First-principles data

Q: What does r2SCAN molecular dynamics give for one impact of a neutral 50 eV Ar atom on single free layer of graphene (incident along the normal, on a line that passes 0.76 Å from C at the top and 0.86 Å from C at the top, slab at 0 K, depths below the host's highest atom, negative above it) (remark: one trajectory, not a mean)?
A: The E_k(projectile) at t = 29.4 fs is 6.01 eV, the E_k(projectile) at t = 43.2 fs is 4.30 eV, the E_k(projectile) at t = 73.1 fs is 3.46 eV, the E_k(projectile) at t = 101.5 fs is 5.35 eV, the E_k(projectile) at t = 133.1 fs is 8.37 eV and the E_k(projectile) at t = 153.3 fs is 8.47 eV.

Task: estimate the r2SCAN molecular dynamics result for one impact of a neutral 50 eV Ne atom on monoclinic-phase HfO2(-111) without adsorbates (incident along the normal, on a line that passes 0.80 Å from O 1.2 Å below the top and 1.59 Å from Hf 1.2 Å below the top, slab at 0 K, depths below the host's highest atom, negative above it) (remark: one trajectory, not a mean).
Answer: E_k(projectile) at t = 16.7 fs 18.74 eV, E_k(projectile) at t = 22.2 fs 20.05 eV, E_k(projectile) at t = 93.9 fs 0.46 eV, E_k(projectile) at t = 212.1 fs 1.09 eV, E_k(projectile) at t = 327.9 fs 0.68 eV and E_k(projectile) at t = 513.9 fs 0.24 eV

Q: What does r2SCAN molecular dynamics give for one impact of a neutral 35 eV Ar atom on rearranged form of amorphous Si3N4 with F and NH (incident along the normal, aimed at a point 0.1 Å from the highest Si atom, on a line that passes 0.69 Å from F 0.6 Å above the top and 0.10 Å from Si 0.8 Å below the top, slab at 0 K, at the moment of the greatest force on the projectile) (remark: the total energy wasn't well conserved; one trajectory, not a mean; a learned potential made the glass)?
A: The projectile kinetic energy E_k is 19.54 eV.

Task: estimate the r2SCAN molecular dynamics result for one impact of a neutral 5 eV H atom on dimerized Si0.5Ge0.5(100) (2×1) with one Cl adsorbed on every dimer atom (incident along the normal, on a line that passes 0.53 Å from Cl 2.0 Å above the top and 1.22 Å from Ge at the top, slab at 0 K, depths below the host's highest atom, negative above it) (remark: one trajectory, not a mean).
Answer: E_k(projectile) at t = 0.3 fs 5.02 eV, E_k(projectile) at t = 2.3 fs 5.00 eV, E_k(projectile) at t = 4.4 fs 4.92 eV, E_k(projectile) at t = 6.4 fs 4.09 eV, E_k(projectile) at t = 7.5 fs 1.63 eV and E_k(projectile) at t = 9.3 fs 4.48 eV